When gaseous V(SH)3 (name: tris(sulfanyl)vanadium) is calculated with ωB97X-D3(BJ), the distance from central V to ligand S is 2.237 Å, the S-V-S bond angle (min.) is 115 degrees and the maximum S–V–S valence angle is 120 degrees. When gaseous VS2 (name: vanadium disulfide) is calculated with ωB97X-D3(BJ), the distance from central V to ligand S is 2.008 Å and the S–V–S valence angle is 114 degrees.